DFT results

| Formula | Symmetry | Method | Result |
|---|---|---|---|
| Cs3Mo2Br9 | P63/mmc | r2SCAN+U+rVV10 | ratio of bulk to shear moduli (K/G) 1.83; longitudinal elastic wave velocity (v$_l$) 2.39 km/s; v$_t$ 1.35 km/s; average sound velocity 1.50 km/s; characteristic Debye temperature Θ 138 K; κ$_{ph}$,min 0.27 W/(m K) |
| CaPtH2F8 | C2/m | r2SCAN+rVV10 | distance to the convex hull 56 meV per atom; E$_{coh}$ 3.91 eV/atom; theoretical density 4.31 g/cm3; formation enthalpy with spin-orbit coupling -2.251 eV/atom |
| YScPt2Ga2 | P-3m1 | r2SCAN | D(E$_F$) with spin-orbit interaction 0.44 per eV per atom |
| NiCu$_2$Ge | I4/mmm | r2SCAN | D(E$_F$) 0.34 per eV per atom |
| ZrSr$_2$Se$_4$ | Pbam | r2SCAN+rVV10 | K$_0$ 50 GPa |
| Ba4AlSn3 | Pmm2 | r2SCAN | Ba 5d projected DOS at the Fermi level (states/eV per Ba atom) 0.41; Al 3p projected DOS at the Fermi level (states/eV per Al atom) 0.85; Sn 5s projected DOS at the Fermi level (states/eV per Sn atom) 0.011; Sn 5p projected DOS at the Fermi level (states/eV per Sn atom) 0.14 |
| Ba2SrCaSb2O | Immm | r2SCAN+rVV10 | E$_{form}$ -1.89 eV/atom |
| AlGa$_2$Ta | I4/mmm | r2SCAN | ρ × λ (worst axis) 73.1 ×10⁻¹⁶ Ω m² |
| SnGaY | I4$_1$md | r2SCAN | Y 4d orbital occupancy per atom 2.1; occupied Y 4d band center relative to the Fermi level -2.20 eV; Ga 4s orbital occupancy per atom 1.1; occupied Ga 4s band center relative to the Fermi level -7.47 eV; Ga 4p orbital occupancy per atom 2.4; occupied Ga 4p band center relative to the Fermi level -3.54 eV |
| InLi$_2$RbBr$_6$ | R-3 | r2SCAN+rVV10 | average volume per atom 32.0 A^3/atom |
| Pd$_3$Zr$_2$ | Cmcm | r2SCAN | single-crystal elastic constant C11 240 GPa; single-crystal elastic constant C12 111 GPa; single-crystal elastic constant C13 100 GPa; single-crystal elastic constant C22 238 GPa; single-crystal elastic constant C23 118 GPa; single-crystal elastic constant C33 228 GPa |
| NH$_4$PbCl$_3$ | R3 | r2SCAN | in-plane (ab) electron effective mass 0.75 m_e; c-axis electron effective mass 0.39 m_e |